First-principles data

vdW-DF3-opt2 predicts that BiB4N4 (R-3m, no. 166) has a decomposition energy (negative if stable) of 70 meV atom⁻¹ and a total density of states (TDOS) at EF of 0.05 per eV per atom.
r2SCAN+rVV10 predicts that GaMoSbSe5 (P1, no. 1) has a decomposition energy (negative if stable) of 59 meV atom⁻¹, a cohesive energy (E_coh) of 3.70 eV/atom and a total density of states (TDOS) at EF of 0.05 per eV per atom.
r²SCAN predicts that Nb3Mo2C (C2/m, no. 12) has a decomposition energy (negative if stable) of 36 meV atom⁻¹ and a total density of states (TDOS) at EF of 0.39 per eV per atom.
r²SCAN gives HfTi2N4 (C2/c, no. 15) a decomposition energy (negative if stable) of 112 meV atom⁻¹ and a cohesive energy (E_coh) of 6.63 eV/atom.